ZnSn$_2$Pb$_3$Te$_6$ [P4mm] | LDA | calculated band-gap energy: 0.00 eV
W$_2$ZnMgO$_8$ [P2], +3% biaxial strain in the (001) plane, other dimensions held | HSE06 | calculated band-gap energy: 4.31 eV
InScY$_2$N$_4$ [R$\bar{3}$m], +3% biaxial strain in the (10-10) plane | GGA-PBE | calculated band-gap energy: 0.71 eV
ordered Ge$_{0.25}$Si$_{0.75}$O$_2$ [P2/m], +2% biaxial strain in the (010) plane, other dimensions held | HSE03 | calculated band-gap energy: 5.16 eV
Mo$_2$Hf$_3$N$_5$ [R$\bar{3}$m] | GGA-PBEsol | calculated band-gap energy: 0.00 eV
RuTiBa$_2$O$_6$ [P4/mmm], +1.5% biaxial strain in the (100) plane | HSE06 | calculated band-gap energy: 0.00 eV
LiNbO3-type MgSiO$_3$ | GW (G0W0@PBE) | calculated band-gap energy: 8.22 eV; vs experimental value: MgSiO3 (enstatite, Pbca): band gap 8.8 eV (300 K, normal-incidence specular reflectance)
rhombohedral BaTiO3 [R3m] | GLLB-SC | calculated band-gap energy: 4.65 eV; vs experimental value: BaTiO3 (perovskite): band gap 3.2 eV (approximate, undoped)
Pt$_3$PdGe$_4$ [Pm], on the lattice of Ni3PdGe4 | r²SCAN | calculated band-gap energy: 0.00 eV
Zn₂HfSnO₆ [R3], ε_biax = -1% in the (0001) plane | HSE06@PBE | calculated band-gap energy: 4.62 eV
Al$_2$PdLi [Fm$\bar{3}$m] | revPBE | calculated band-gap energy: 0.00 eV
Ge$_2$SiN$_4$ [R3m] | GGA-PBE | calculated band-gap energy: 1.91 eV